crystal	symmetry	case	method	result
NbW3S8	Imm2	-	r²SCAN+D3(BJ)	formation energy from the elements -1.0 eV/atom
KY2AgO4	C2/m	-2.4% biaxial strain in the (010) plane, other dimensions held	HSE06@PBE	calculated band gap 3.8 eV
HfW2MoN4	P-3m1	-1.2% biaxial strain in the (11-20) plane	DFT (r2SCAN)	cell volume per atom 10 Å^3/atom
Fe2Co5	I4/mmm	-0.5% biaxial strain in the (001) plane	PET-OMat-S (machine-learned potential)	cell volume per atom 11 Å^3/atom